G0W0@r²SCAN (with r²SCAN's spin-orbit coupling added) predicts that TlSbCl4 [P21/c] has a calculated least direct gap by G0W0 with spin-orbit coupling of 5.07 eV and a calculated excess of the least direct gap over the band gap by G0W0 with spin-orbit coupling of 0.08 eV.
G0W0@r²SCAN (with r²SCAN's spin-orbit coupling added) gives GeSiTe3 [P-1] a calculated least direct gap by G0W0 with spin-orbit coupling of 2.06 eV and a calculated excess of the least direct gap over the band gap by G0W0 with spin-orbit coupling of 0.29 eV.
G0W0@r²SCAN (with r²SCAN's spin-orbit coupling added) gives ordered ZnSe$_{0.2}$S$_{0.8}$ [I-4] a calculated least direct gap by G0W0 with spin-orbit coupling of 3.47 eV and a calculated excess of the least direct gap over the band gap by G0W0 with spin-orbit coupling of 0.00 eV.
G0W0@r²SCAN (with r²SCAN's spin-orbit coupling added) gives CdNi$_{7}$C$_{32}$O$_{32}$ [R3] a calculated least direct gap by G0W0 with spin-orbit coupling of 4.30 eV and a calculated excess of the least direct gap over the band gap by G0W0 with spin-orbit coupling of 0.00 eV.
G0W0@r²SCAN (with r²SCAN's spin-orbit coupling added) gives MgSn$_{2}$O$_{5}$ [Cmcm] a calculated least direct gap by G0W0 with spin-orbit coupling of 4.56 eV and a calculated excess of the least direct gap over the band gap by G0W0 with spin-orbit coupling of 0.16 eV.
G0W0@r²SCAN (with r²SCAN's spin-orbit coupling added) gives AgHg$_{2}$BSe$_{4}$ [I-42m] a calculated least direct gap by G0W0 with spin-orbit coupling of 0.89 eV and a calculated excess of the least direct gap over the band gap by G0W0 with spin-orbit coupling of 0.16 eV.
G0W0@r²SCAN (with r²SCAN's spin-orbit coupling added) gives Sr12Al14O33 [I-4] a calculated least direct gap by G0W0 with spin-orbit coupling of 3.59 eV and a calculated excess of the least direct gap over the band gap by G0W0 with spin-orbit coupling of 0.00 eV.
G0W0@r²SCAN (with r²SCAN's spin-orbit coupling added) predicts that ZnBeGe$_{2}$N$_{4}$ [I-4] has a calculated least direct gap by G0W0 with spin-orbit coupling of 4.08 eV and a calculated excess of the least direct gap over the band gap by G0W0 with spin-orbit coupling of 0.00 eV.
G0W0@r²SCAN (with r²SCAN's spin-orbit coupling added) predicts that Ba$_{3}$Sr$_{4}$O$_{7}$ [Immm] has a calculated least direct gap by G0W0 with spin-orbit coupling of 4.47 eV and a calculated excess of the least direct gap over the band gap by G0W0 with spin-orbit coupling of 0.02 eV.
G0W0@r²SCAN (with r²SCAN's spin-orbit coupling added) gives arsenopyrite-type RuAsS a calculated least direct gap by G0W0 with spin-orbit coupling of 1.53 eV and a calculated excess of the least direct gap over the band gap by G0W0 with spin-orbit coupling of 0.20 eV.
G0W0@r²SCAN (with r²SCAN's spin-orbit coupling added) gives BaSn$_{2}$S$_{3}$ [P2$_{1}$/m] a calculated least direct gap by G0W0 with spin-orbit coupling of 2.17 eV and a calculated excess of the least direct gap over the band gap by G0W0 with spin-orbit coupling of 0.00 eV.
G0W0@r²SCAN (with r²SCAN's spin-orbit coupling added) gives Cd$_{3}$Te$_{2}$S [Fdd2] a calculated least direct gap by G0W0 with spin-orbit coupling of 1.56 eV and a calculated excess of the least direct gap over the band gap by G0W0 with spin-orbit coupling of 0.00 eV.
G0W0@r²SCAN (with r²SCAN's spin-orbit coupling added) gives Ag2MgGeTe4 [I-42m] a calculated least direct gap by G0W0 with spin-orbit coupling of 0.67 eV and a calculated excess of the least direct gap over the band gap by G0W0 with spin-orbit coupling of 0.00 eV.
G0W0@r²SCAN (with r²SCAN's spin-orbit coupling added) gives Ag2MgGeO4 [I-4] a calculated least direct gap by G0W0 with spin-orbit coupling of 2.46 eV and a calculated excess of the least direct gap over the band gap by G0W0 with spin-orbit coupling of 0.19 eV.
G0W0@r²SCAN (with r²SCAN's spin-orbit coupling added) gives Cd$_{4}$BeTe$_{5}$ [I-4] a calculated least direct gap by G0W0 with spin-orbit coupling of 1.90 eV and a calculated excess of the least direct gap over the band gap by G0W0 with spin-orbit coupling of 0.00 eV.
G0W0@r²SCAN (with r²SCAN's spin-orbit coupling added) predicts that Bi2SiO5 [Cmc21] has a calculated least direct gap by G0W0 with spin-orbit coupling of 4.23 eV and a calculated excess of the least direct gap over the band gap by G0W0 with spin-orbit coupling of 0.04 eV.